First-principles data

crystal	space group	case	theory	largest moment of an atom by PBEsol+U+V [μB]
MnMoBr4	P-42c	element: Mo	PBEsol+U+V (U and V by linear response)	4.47
RbCoCl3	Pm-3m	element: Co	PBEsol+U+V (U and V by linear response)	2.68
Cs2WCl6	I4/mmm	element: W	PBEsol+U+V (U and V by linear response)	1.17
MnV2O5	C2/c	element: Mn	PBEsol+U+V (U and V by linear response)	4.17
Hg2Ni3F12	R-3	element: Ni	PBEsol+U+V (U and V by linear response)	1.74
KTiF4	P4/mmm	element: Ti	PBEsol+U+V (U and V by linear response)	0.69
CrSbO4	I41md	element: Cr	PBEsol+U+V (U and V by linear response)	2.46
Ni2SnS4	Cmmm	element: Ni	PBEsol+U+V (U and V by linear response)	1.49
MnBO3	R-3	element: Mn	PBEsol+U+V (U and V by linear response)	4.27
VMo3O6	Pc	element: Mo	PBEsol+U+V (U and V by linear response)	1.69
Ca2CuO2Cl2	I4/mmm	element: Cu	PBEsol+U+V (U and V by linear response)	0.64
AlV2O4	I41md	element: V	PBEsol+U+V (U and V by linear response)	1.89